First-principles data

crystal; space group; case; functional; remark; result
monoclinic Ge4Si5O18; C2, no. 5; -; r²SCAN; -; r2SCAN-calculated ε_inf 2.62
tetragonal BiLa3O4; P4/mmm, no. 123; -; r²SCAN; the magnetic order is undecided; net spin moment 0.0 μ_B/atom
RbK2CoV2O8; P-3m1; no spin; r²SCAN+rVV10; -; "volumetric mass density 3.86 g/cm3; atomization energy per atom 5.15 eV per atom"
rhombohedral Sc3NaS4; R-3m, no. 166; -; GGA-PBEsol; -; "shear modulus 42 GPa; modulus of elasticity in tension 107 GPa"
monoclinic Sn5SiO3; P2_1, no. 4; -; r²SCAN; -; K_0 34 GPa
TiIrSbO6; P42nm; -; r²SCAN; -; E_form -1.9 eV per atom
tetragonal HfKSb; P4/nmm, no. 129; -; r²SCAN; -; "volumetric mass density 6.00 g/cm3; E_compound − E_competing phases 172 meV/atom; atomization energy per atom 3.68 eV per atom; electronic DOS g(E_F) 0.49 per eV per atom"
trigonal AlSiCN; P3m1, no. 156; -; HSE; -; average volume per atom 10 Å³/atom